Compound	Symmetry	System	Method	Remark	Result
monoclinic HfO₂(-111) hydroxylated to 2.3 bridged and 2.3 terminal OH groups/nm²	-	surface Hf atom (bonded to 6 O, and to N of the adsorbate; 1.8 Å below the adsorbate-free surface's top heavy atom) beside the adsorbed product of the step O-H* + O-Sn(NMe2)3* → (O)2Sn(NMe2)2* + HNMe2 (earlier: Sn(NMe2)4 binds at O-H and loses NMe2 as HNMe2), surface coverage 0.76 nm⁻²	PBEsol ΔSCF on r²SCAN+rVV10 geometries	its lab check passed, but had no case like this; the product may have lower forms; less sure for a transition metal in a compound	Hf 4f7/2 relative binding energy (substrate line set to zero) 0.04 eV
clean Ta(110) single-crystal surface	-	ordered monolayer of the phosphonic acid C18H39O3P (R-PO(OH)2 → RPO3* + H2, R = octadecyl), Γ = 4.35 molecules nm⁻², 1/cell	rev-vdW-DF2	not checked against measurements	ΔE_rxn per molecule (vs uncoated surface + gas, negative if favourable) -5.22 eV; area-normalized reaction energy with respect to the uncoated substrate and the vapor (negative values favorable) -22.7 eV/nm²; substrate work function before coating 5.04 eV
amorphous InGaZnO_x (In/Ga/Zn molar ratio 4/1/1)	-	O atom (bonded to 4 In; 3.01 Å from the defect) (the lower in coupling of 2 such) at an O vacancy with one H 2.9 Å away (charge -1; as H on metal; the missing O was bonded to 3 In and 1 Zn; the metals nearest to the vacant site are In at 1.9 Å, In at 2.1 Å, Zn at 2.2 Å, In at 2.2 Å and In at 3.6 Å)	LAK on r²SCAN geometries	such values missed their lab check; a learned potential made the glass; it may ionize in a larger cell; metals trap two of the electrons, and in HSE06 such forms are almost never as stable as charge +1	oxygen-17 quadrupolar coupling C_Q 1.51 MHz
aluminum nitride AlN	-	Sb dopant on a N site, net magnetization 2 μB (q = +2), 1 μB (q = +1)	DD-r²SCAN	the spin is unsure	mass-weighted structural difference ΔQ = (Σ m_i ΔR_i²)^½ between charge states +2 and +1 1.33 amu^½ Å; maximum atomic displacement between charge states +2 and +1 0.09 Å
HfZrO4	Pc	N on O's site next to N on O's site, polar orthorhombic phase, Hf and Zr in alternate (001) planes, charge -1, spin 1/2, on the O site with 2 Hf and 1 Zr at a mean 2.11 Å and the O site with 2 Hf and 2 Zr at a mean 2.19 Å, about C1 symmetry, nucleus: Hf with 1 N at 2.10 Å and 6 O at 2.11 to 2.25 Å, 2.1 Å from the atom with the most spin	DD-PBE0 on HSE06 geometries	this charge is never the stable one	∫(ρ↑ − ρ↓) dV over the atom's Voronoi cell 0.000 electrons
Al₇BN₈	Cm, monoclinic	Fe dopant on a B site, chemically ordered alloy	r²SCAN with HSE06 band edges	a charge may not be stable; this method missed its lab check	most positive stable charge state 2 e
pristine C54 TiSi₂(001)	-	C atom (in C3CoO3; bonded to O and Co, and to Ti of the surface; one of 2 alike) of reacted Co(CO)3(NO) (split into C3CoO3 (on Si and Ti), N (on Si and Ti) and O (on Si and Ti)), surface coverage 0.64 nm⁻²	r²SCAN ΔSCF on r²SCAN+rVV10 geometries	its lab check passed, but had no case like this; the thin slab distorts; the surface is metastable, as it has a lower form; other products may be lower	C 1s binding energy (referenced to the Fermi level, calibrated to one measured line) 286.22 eV
gaseous IrCp(CO)(NMe3)	-	name: carbonyl(cyclopentadienyl)(trimethylamine)iridium	G0W0@ωB97X-D3(BJ)//ωB97X-D3(BJ)	not checked against measurements	vertical ionization energy from occupied level 25 (counted from the HOMO, degenerate levels as one) 26.8 eV; vertical ionization energy from occupied level 26 (counted from the HOMO, degenerate levels as one) 29.5 eV; vertical ionization energy from occupied level 27 (counted from the HOMO, degenerate levels as one) 32.4 eV
CH₃N* → CH₃* + N* on the Al-terminated Ni₂Al₃(10-11) surface	-	-	optB88-vdW//rev-vdW-DF2	the same calculation in rev-vdW-DF2 missed its lab check	forward barrier E_a,fwd, referenced to the adsorbed reactant 1.48 eV
AlH3(N(CH3)3) adsorbed on Al/Ni-terminated NiAl(110) precovered with 2.4 dmap per nm²	-	1.64 nm² cell, dmap: 1-dimethylamino-2-propoxide	r²SCAN+rVV10//rev-vdW-DF2	the same calculation in rev-vdW-DF2 missed its lab check on clean surfaces; the layer has a lower arrangement that the search missed	energy of adsorption (negative = exothermic) -2.09 eV
gas-phase reaction Hf(MeCp)2(CH3)2 + Si(OH)(CH3)(OSiH3)2 → Hf(OSi(CH3)(OSiH3)2)(MeCp)(CH3)2 + MeCpH	-	second reactant: a molecular model of a silanol beside a methyl; surface modeled: a low-k organosilicate; MeCpH: 1-methylcyclopentadiene	transition-state theory with Eckart tunneling on ωB97M-V//ωB97X-D3(BJ)	not checked against measurements; part of the path wasn't followed, so the barrier may be higher	log₁₀ reaction probability per collision (100 °C, high-pressure limit) -14.7; log₁₀ reaction probability per collision (200 °C, high-pressure limit) -13.4; log₁₀ reaction probability per collision (300 °C, high-pressure limit) -12.5; log₁₀ reaction probability per collision (400 °C, high-pressure limit) -11.8
indium gallium oxide (amorphous, 3 In per 1 Ga)	-	O atom (bonded to 2 In and 2 Ga; 3.97 Å from the defect) at an O vacancy (charge +2; the missing O was bonded to 3 In and 1 Ga; nearest metals In at 1.9 Å, In at 2.2 Å, Ga at 2.4 Å, In at 2.6 Å and In at 3.3 Å)	LAK on r²SCAN geometries	such values missed their lab check; a learned potential made the glass	oxygen-17 quadrupolar coupling C_Q 2.67 MHz
gaseous Zn(NHtBu)	-	name: (tert-butylamido)zinc	binary-encounter-Bethe (BEB) theory on G0W0 levels//ωB97X-D3(BJ)	not checked against measurements	total electron impact ionisation cross-section at 50 eV 16.5 Å²; total electron impact ionisation cross-section at 70 eV 17.5 Å²; total electron impact ionisation cross-section at 100 eV 17.2 Å²; total electron impact ionisation cross-section at 200 eV 14.1 Å²; total electron impact ionisation cross-section at 500 eV 8.66 Å²; total electron impact ionisation cross-section at 1000 eV 5.40 Å²
amorphous InGaZnO4	-	reaction In-O + HF → In-F + H-O of one molecule with one In-O bond, at one 2.15 Å bond picked as typical, with the attacked In bonded to 5 O, and the leaving O to 1 Ga, 1 Zn and 2 In at angles of 105°, 106° and 120° to the bond	rev-vdW-DF2 on r²SCAN+rVV10 geometries	the same calculation in r2SCAN+rVV10 missed its lab check on reaction energies; a learned potential made the glass; other bonds change too; the search is unsure in glasses with a metal; the molecule falls apart with no barrier; the attacked bond doesn't fully break	reaction energy relative to the gas-phase molecule and the pristine glass (negative = exothermic) 0.27 eV
uncovered (0001) face of ruthenium	-	band of the skeletal bend at CH bonded to two C, Pt and Ru (the lower in wavenumber of 2 such; one mode per cell) at the reacting site after the step Pt(MeCp)Me3 → C9H15Pt* + H* (Pt(MeCp)Me3 dissociates at a C-H bond of the ring's methyl), cell area 1.0 nm²	r²SCAN+rVV10	such values missed their lab check in r2SCAN+rVV10; the product may have lower forms	ω_harm 463 cm^-1; harmonic frequency of the deuterated isotopologue (D replacing H) 448 cm^-1
Hf₀.₅Zr₀.₅O₂, o-phase, Pbca, antipolar	-	film constrained in plane to the (101) net of the polar phase, biaxially strained by +1%, own lowest-energy orientation, alloy modeled by one Hf₁₆Zr₁₆O₆₄ SQS	r²SCAN+rVV10	not checked against measurements	total energy relative to the ferroelectric orthorhombic (Pca2_1) film -12.7 meV per formula unit
AlCl₃* + CuCl* → AlCl₄* + Cu* step on the (001) facet of the η2 phase of CuAl with Al/Cu termination, Miller indices referred to axes b < c < a	-	-	optB88-vdW//rev-vdW-DF2	the same calculation in rev-vdW-DF2 missed its lab check; only an estimate, as no saddle converged; further bonds break past the saddle	reaction barrier referenced to the separately adsorbed reactants 0.57 eV
cubic Sc₂O₃	Ia-3, cubic	pair made of an Al dopant on a Sc site and an interstitial H atom, charge +1, C1 symmetry, local vibrational mode: the highest of 3, mainly a stretch of O-H	RPBE at r²SCAN's lattice	rough, as the stretch pulls hard on its neighbours	harmonic vibrational wavenumber 3095 cm^-1
gaseous SiFClBr	-	name: bromochlorofluorosilyl radical	binary-encounter-Bethe (BEB) theory on G0W0 levels//ωB97X-D3(BJ)	this method missed its lab check	total electron-impact ionization cross section at the peak 11.1 Å²
pristine Al(110) after an uptake of 1.1 O atoms nm⁻²	-	recoil ejection of AlO from the surface, 6.105 eV outward recoil normal to the surface applied to all of AlO including shared ligands, one trajectory, 6 Al-Al and 2 O-Al bonds to the surface, Al 0.43 Å below the highest atom, A = 0.90 nm², T = 0 K, fragment tracked as kicked atoms plus retained ligands, lost pieces excluded	r²SCAN molecular dynamics	-	perpendicular kinetic energy of the ejecting fragment, t = 9.97 fs 5.28 eV; perpendicular kinetic energy of the ejecting fragment, t = 20.9 fs 3.95 eV; perpendicular kinetic energy of the ejecting fragment, t = 34.32 fs 2.72 eV; perpendicular kinetic energy of the ejecting fragment, t = 50.14 fs 2.41 eV; perpendicular kinetic energy of the ejecting fragment, t = 64.28 fs 2.65 eV; perpendicular kinetic energy of the ejecting fragment, t = 80.74 fs 1.37 eV
aluminum arsenide AlAs	F-43m, cubic	Si_Al substitutional defect at a 30° Shockley partial with Al core, Burgers vector 1/6⟨112⟩, line along ⟨110⟩, glide plane (111), core structure: glide set, with its core atoms paired along the line, one defect per 16.1 Å of line	HSE06 on r²SCAN geometries	not checked against measurements	stable q (core site, E_F − E_V = E_g/2) 1 e; lowest-formation-energy charge state in the bulk crystal, E_F at midgap 1 e
zinc-blende SiGe	F-43m	B on Ge's site next to Sb on Si's site, an ordered alloy, charge 0, C3v symmetry, local vibrational mode: the highest of 3, 2-fold degenerate	HSE06 at r²SCAN's lattice	-	ω_harm (64-site cell, 1 k-point) 647 cm^-1
β-Si₃N₄(0001) (6.0 OH/nm², 6.0 NH/nm²) after uptake of 5.3 HCl/nm²	-	removal of one surface atom as SiCl4(g), 1.50 nm² surface cell	RPBE//r²SCAN+rVV10	not checked against measurements; a rebuilt layer, which a real surface needn't reach; an upper bound; the starting surface has a lower form	energy cost of removal at the easiest site found, with any ligands abstracted from the surface 2.88 eV
indium zinc oxide (amorphous, 1 In per 5 Zn)	-	Zn atom (bonded to 4 O; 3.25 Å from the defect) at interstitial H (charge -1; as H on metal; nearest metals Zn at 1.6 Å, Zn at 1.7 Å, Zn at 2.9 Å, Zn at 3.2 Å and Zn at 3.2 Å)	LAK on r²SCAN geometries	such values missed their lab check; a learned potential made the glass; usually not the lowest form at this charge; includes a lasting rearrangement of the glass	QCC C_Q for Zn-67 27.6 MHz